Calculated properties

We ran PBEsol ΔSCF on r2SCAN geometries on a F(i) center in alpha-CaF2 (charge -1, atom: Ca with 9 F at 2.34 to 2.59 Å, 2.6 Å from the defect) (remark: such values missed their lab check, which had only other elements) and found that its Ca 2p binding energy shift with respect to the pristine bulk is -0.44 eV.